DFT results

According to PBEsol on r2SCAN+rVV10 geometries, a rock-salt MgO supercell with 1 of its 16 Mg atoms replaced by Be ((001)-oriented film under 0% biaxial strain, space group R3m, pseudocubic setting with a ≤ b) (remark: not checked against measurements) has a mean Born effective charge of O along a of -1.97 e, a mean Born effective charge of O along b of -1.97 e and a mean Born effective charge of O along c of -1.97 e.